Within HSE06@PBE, a 2D form of GaInSe2 [No. 186] (2 layers) (remark: doubtful) is found to have an electron affinity of 4.47 eV.

Neutral antisite sulfur on the selenium sublattice (S_Se) (site 1 of 2) in Pt3Se4S2 [No. 146] (36-atom cell) was studied in PBE, where its density of electronic states g(E) within roughly 0.4 eV on either side of the Fermi level equals 0.202 states/eV per atom.

Within HSE06@PBE, InSbSTe2 [R3m] is found to have a computed band gap Eg of 0.46 eV.

SnSSe [No. 12] was studied in PBE+D3(BJ), where its a equals 13.45 Å, its cell length b equals 3.757 Å, its lattice constant c equals 6.489 Å, its ρ equals 5.271 g cm⁻³, its average nearest-neighbor distance equals 2.635 Å and its lattice parameter β (conventional cell) equals 118.0 °.

Within PBEsol, SnCuNi2 (100) [No. 40] (8.5 Å film) is found to have a γ_surf of 1.42 J/m².

Within PBE+D3(BJ), the (110) surface of CsKO [F-43m] (11.7 Å film) (remark: doubtful: it includes the strain energy of another functional's geometry) is found to have a γ_surf of 0.25 J/m².

RbLaTiO4 [I4mm] was studied in PBEsol, where its a equals 3.682 Å and its lattice constant c equals 16.74 Å.

Pt3SnS2Se6 [No. 156] was studied in r2SCAN, where its density of electronic states g(E) within roughly 0.4 eV on either side of the Fermi level equals 0.115 states/eV per atom.